neutral Ge atom interacting with a neutral Ir atom in vacuum, lowest-energy state found, ratio of the interatomic potential to the unscreened nuclear repulsion by scalar-relativistic r²SCAN (remark: not checked against measurements; lacks spin-orbit coupling, which matters here) => screening function Φ(R = 1 Å) 0.00525, screening function Φ(R = 1.1 Å) 0.00360, screening function Φ(R = 1.2 Å) 0.00241, screening function Φ(R = 1.3 Å) 0.00157, screening function Φ(R = 1.4 Å) 0.000987, screening function Φ(R = 1.5 Å) 0.000573
the gas-phase reaction RhF3 → RhF2 + F by a collision-limit estimate on r²SCAN-D4//PBE0-D3(BJ) with Lindemann falloff (remark: not checked against measurements; the program warned about an electronic state) => log10 of the upper limit to the rate constant in s⁻¹ at 300 °C in 100 Pa of N2 -14.3
gaseous Al(tBu)3 by PBE0-D3(BJ) => total dipole moment 0.14 D, energy of the highest occupied molecular orbital -6.40 eV, computed H-L gap 5.63 eV, ZPE correction to the electronic energy 951.7 kJ/mol, standard molar entropy S°_m(298 K) 565 J/(mol K), harmonic ν̃ of the most intense IR band 2991 cm^-1
gas-phase ion-pair dissociation e⁻ + HCOF → FCO⁺ + H⁻ + e⁻ by CCSD(T)//ωB97X-D3(BJ) (remark: not checked against measurements) => reaction threshold energy from thermochemistry at 0 K 12.89 eV
alpha-quartz silica (space group P3221), Hf on the Si site, optimal growth conditions for doping, Hf at -2.59 eV and Si at 0 eV on a chemical-potential scale where the pure elements are 0 by r²SCAN with HSE06 band edges (remark: not converged with the cell's size; not checked against measurements) => E_form at the VBM (q = 0) 1.78 eV, E_form at the VBM (q = -1) 9.59 eV, E_form at the VBM (q = -2) 16.09 eV, ΔHf (EF = E_VBM + Eg/2) 1.78 eV
Ta(CH3OH)(CH3O)(NH2)_ad on N-term. ε-TaN(10-11) by r²SCAN+rVV10//rev-vdW-DF2 (remark: the same calculation in rev-vdW-DF2 missed its lab check) => formation energy referenced to solid Ta and gas-phase CH4, H2O, NH3 and H2 -1.97 eV
gas-phase ion-pair formation e⁻ + GaBr3(NHMe2) → GaBr2(NHMe2)⁺ + Br⁻ + e⁻ by PBE0-D3(BJ)//ωB97X-D3(BJ) (remark: not checked against measurements) => reaction threshold energy from thermochemistry at 0 K 6.87 eV
OH⁻-induced cleavage in water of the Ge–Si bond in a Ge(OSiH3)(SiH3)2-SiH3 cluster representing SiGe below its native oxide layer, explicit solvation by 3 further H2O, 1 mol dm⁻³ etchant, by an associative mechanism by LC-ωPBE-D3(BJ)/SMD//B3LYP-D4 (remark: this method missed its lab check; in ωB97M-V/SMD it lies below a neighboring minimum, so is no barrier from that side) => G(TS1) − G(separated reactants) for Ge–O bond formation with H transfer at 25 °C 32.0 kJ/mol
dissociative electron attachment to gas-phase FeO(OH)2 producing FeO(OH)⁻ and OH by ωB97M-V//ωB97X-D3(BJ) (remark: not checked against measurements; unsure, as CCSD(T) disagrees; the double hybrid and the other functionals disagree) => reaction threshold energy from thermochemistry at 0 K 0.58 eV
pre-reaction complex of the gas-phase ligand exchange MoCl4 + Si2H6 → MoHCl3 + SiH3SiH2Cl, triplet state by r²SCAN-D4//ωB97X-D3(BJ) (remark: not checked against measurements) => enthalpy at 298 K with respect to the infinitely separated reactants -9.2 kJ/mol
gaseous AsO(OH)2⁻, singlet, anion of: dihydroxooxoarsenic by ωB97X-D3(BJ) => shortest distance from the central arsenic atom to a ligand oxygen atom 1.667 Å, longest centre–ligand distance r_max(As–O) 1.846 Å, minimum bond angle θ(O–As–O) 98 °, largest angle subtended at As by two O atoms 100 °
C54 TiSi2(001) with one adsorbed N atom per cell, 157 Å² surface cell, with a the shortest axis and c the longest by PBEsol + Boltzmann transport (remark: the same calculation in r2SCAN missed its lab check on pure metals; the bare face reconstructs in this cell) => diffuse scattering fraction 1 - p (0 for specular scattering) 0.377, one surface's contribution to (ρ − ρ0)d in a thick film, averaged over all current directions 6.21 μΩ cm nm, surface-scattering contribution to the resistivity–thickness product per surface, thick-film limit, current along [100] 5.99 μΩ cm nm, surface-scattering contribution to the resistivity–thickness product per surface, thick-film limit, current along [010] 6.44 μΩ cm nm, defect cross-section for diffuse scattering 20.5 Å², ρt (defective) − ρt (clean), scaled to an areal defect density of 1 nm⁻² 3.39 μΩ cm nm
ferroelectric lithium tantalate (space group R3c), C on the Ta site by DD-RSH-CAM (remark: this method missed its lab check) => highest stable charge state 3 e, q_min (lowest stable charge state) -1 e
a-InGaZnO (In:Ga:Zn = 5:1:6), O atom (bonded to 3 In and 1 Zn; 2.70 Å from the defect) at an O vacancy holding one H (charge -1; as H on metal; the missing O was bonded to 2 In and 2 Zn; nearest metals Zn at 1.9 Å, In at 2.1 Å, In at 2.1 Å, Zn at 2.5 Å and In at 3.2 Å) by HSE06 on r²SCAN geometries (remark: such values missed their lab check; a learned potential made the glass; it may ionize in a larger cell; metals trap two of the electrons, and in HSE06 such forms are almost never as stable as charge +1) => ¹⁷O NMR quadrupolar coupling parameter C_Q -1.89 MHz
CH3CH(CH3)CH3* → CH3CH(CH2)CH3* + H* on Al/Sc-terminated Al3Sc(111) by harmonic transition-state theory on RPBE//rev-vdW-DF2 (remark: the reactant is unbound in this method, so this means little) => log₁₀ of the forward rate constant kf (s⁻¹) at 200 °C -3.8, log₁₀ of the forward rate constant kf (s⁻¹) at 300 °C -1.0, log₁₀ of the forward rate constant kf (s⁻¹) at 400 °C 0.9
cubic In2O3 (Ia-3) doped with 1.9×10²¹ cm⁻³ Sb (6.25% of the In sites), neutral dopant in a periodic supercell, site coordinated by 6 O, undoped r2SCAN lattice parameters, without SOC by DFT-r2SCAN (remark: not checked against measurements) => shift of the valence band maximum on doping, referenced to the host atomic cores -0.070 eV, spectral weight retained by the valence band edge 95 %, projection of the VBM state onto Sb 0.3 %
a-InGaZnO4, H atom (neighbours Zn at 1.74 Å (which has 3 O), In at 1.89 Å (4 O); nearest O at 2.75 and 2.80 Å) at an O vacancy holding two H (charge +2; as one H on metal and a hydroxyl; the missing O was bonded to 2 In, 1 Ga and 1 Zn; nearest metals In at 2.0 Å, Zn at 2.1 Å, Ga at 2.3 Å, In at 2.8 Å and Zn at 3.2 Å) by DFT-r2SCAN (remark: such values missed their lab check, which had only other elements; a learned potential made the glass) => ²H QCC (C_Q) 0.048 MHz, electric-field-gradient (EFG) asymmetry η 0.50
a-InGaZnO (In:Ga:Zn = 10:1:1), In atom (bonded to 5 O; 3.47 Å from the defect) (the higher in shift of 2 such) at interstitial H (charge -1; as a hydroxyl; nearest metals Zn at 2.5 Å, In at 2.6 Å, In at 2.6 Å, In at 3.0 Å and In at 3.3 Å) by DFT-r2SCAN (remark: not checked against measurements; a learned potential made the glass; it may ionize in a larger cell; metals trap two of the electrons, and in HSE06 such forms are almost never as stable as charge +1; without the cell's charged background, about 0.2 eV higher per unit of positive charge; with the core hole its sign may differ) => In 1s binding energy shift in the initial-state approximation, relative to the In mean in the pristine film 0.22 eV, In 1s BE shift (initial state only, same atom, defective minus pristine) 0.14 eV
the reaction AlCpI2* → AlI2* + (Cp)* on Al-terminated θ-CuAl2(001) by RPBE//rev-vdW-DF2 (remark: an adsorbate has partly split) => transition-state energy relative to the adsorbed reactant 0.77 eV
gas-phase dissociation MgEt(OH) → Mg(OH) + C2H5 by ωB97M-V//ωB97X-D3(BJ) (remark: not checked against measurements) => energy required to break the bond at T = 0 K 2.51 eV
gaseous WF5Cl, name: chloropentafluorotungsten by binary-encounter-Bethe (BEB) theory on Hartree-Fock orbitals with an ωB97M-V threshold (remark: not checked against measurements; Hartree-Fock's electronic state may differ from DFT's) => electron collisional ionisation rate coefficient in a Maxwellian plasma with kT_e = 2 eV 4.3e-17 m³/s, electron collisional ionisation rate coefficient in a Maxwellian plasma with kT_e = 3 eV 5.6e-16 m³/s, electron collisional ionisation rate coefficient in a Maxwellian plasma with kT_e = 5 eV 5.6e-15 m³/s, electron collisional ionisation rate coefficient in a Maxwellian plasma with kT_e = 10 eV 4.3e-14 m³/s
Mo(110)-(2×1)-O (θ = 1/2, 3-fold hollow sites), C atom (in C5HF6O2; bonded to 3 F and C; one of 2 alike) of reacted hexafluoroacetylacetone (enol) (split into C5HF6O2 (on Mo) and H (on O)), surface coverage 0.89 nm⁻² by PBEsol ΔSCF on r²SCAN+rVV10 geometries (remark: its lab check passed, but had no case like this; other products may be lower) => carbon 1s electron binding energy below the Fermi level after calibration against a single experimental peak 291.03 eV
Si2ON2 (space group Cmc21), Be on Si's site, in the growth that favours it most, with chemical potentials relative to the elements of -2.09 eV for Be and -1.6 eV for Si by r²SCAN with HSE06 band edges (remark: an unsure finite-size correction; not checked against measurements) => E_form at the VBM (q = -2) 8.94 eV, ΔHf (EF = E_VBM + Eg/2) 2.33 eV
w-aluminum nitride, H interstitial, spin state with total moment 0 μB for defect charge +1 and 1 μB for defect charge 0, metastable form of the defect at charge +1 by DFT-HSE06 (remark: one charge is never the lowest (negative U); one vibration describes it poorly; such values missed their lab check) => Huang-Rhys parameter for charge state +1, from the relaxed geometry of charge state 0 17, effective phonon energy ħΩ in charge state +1, along the +1/0 configuration coordinate 223 meV, effective phonon energy ħΩ in charge state 0, along the +1/0 configuration coordinate 70 meV
beta-molybdenum disilicide, Cr interstitial by DFT-HSE06 => r_min(Cr–Si), charge state q = +1 2.11 Å, r_min(Cr–Si), charge state q = 0 2.06 Å, r_min(Cr–Si), charge state q = -2 2.09 Å
β-Si3N4(0001) with 6.0 NH2 and 6.0 NH per nm², reaction N-SiCl3* + H → N-SiCl2* + HCl (ligand's removal by a hydrogen atom; following N-H* + SiCl4 → N-SiCl3* + HCl; the grafted Si is bonded to one NH of the surface), 1.50 nm² cell by RPBE//r²SCAN+rVV10 (remark: not checked against measurements) => binding energy before reaction (negative if bound) 0.11 eV, net reaction energy including product desorption, from separated reactants to separated products -0.22 eV, energy of reaction from isolated reactants to adsorbed products, before any product desorbs -0.17 eV, desorption energy of the gaseous product -0.05 eV
hydroxylated monoclinic ZrO2(-111), with 4.5 bridging OH per nm², H2 adsorbed on a full inhibitor layer of butanethiol (bound by BuSH + OH* → C4H9S* + H2O; 3.0 per nm²), 1.33 nm² cell, gas at 10 Pa by transition-state theory on rev-vdW-DF2//r²SCAN+rVV10 (remark: r2SCAN+rVV10 missed its lab check on layers' densities and losses; the reference surface relaxed to a lower form) => log10 θeq of the intact molecule at 250 °C, neglecting reactions -9.7
pristine ruthenium (0001) substrate, surface Ru atom (bonded to 9 Ru, and to F of the adsorbate; level with the adsorbate-free surface's top heavy atom; one of 8 alike) beside reacted NF3 (split into N (on Ru) and 3 × F (on Ru)), surface coverage 0.99 nm⁻² by PBEsol ΔSCF on r²SCAN+rVV10 geometries (remark: its lab check passed, but had no case like this; other products may be lower) => ruthenium 3d5/2 electron binding energy below the Fermi level after calibration against a single experimental peak 279.78 eV, ruthenium 3d5/2 core-electron binding energy shift (ΔCEBE) from the same level in the substrate -0.21 eV
the gas-phase dissociative electron attachment e⁻ + Ir(MeCp)(C2H4) → Ir(C2H4)⁻ + MeCp by PBE0-D3(BJ)//ωB97X-D3(BJ) (remark: not checked against measurements; a ground state's spin is unsure) => reaction threshold energy from thermochemistry at 0 K 3.28 eV
gas-phase ion-pair dissociation e⁻ + GaCl3(NH3) → GaCl2(NH3)⁺ + Cl⁻ + e⁻ by ωB97M-V//ωB97X-D3(BJ) (remark: not checked against measurements) => reaction threshold energy from thermochemistry at 0 K 7.54 eV
gas-phase dissociation PH(NMe2)⁻ → PH + NMe2⁻ by ωB97M-V//ωB97X-D3(BJ) (remark: not checked against measurements) => D(0 K) 3.26 eV
bare monoclinic HfO2(001), surface Hf atom (bonded to 5 O, and to S of the adsorbate; 0.8 Å below the adsorbate-free surface's top heavy atom) beside intact adsorbed EtSH, coverage 0.95 per nm² by PBEsol ΔSCF on r²SCAN+rVV10 geometries (remark: its lab check passed, but had no case like this; the surface is metastable, as it has a lower form; at best metastable, as a reacted form is lower; less sure for a transition metal in a compound) => hafnium 4f7/2 core-electron binding energy shift (ΔCEBE) from the same level in the substrate -0.06 eV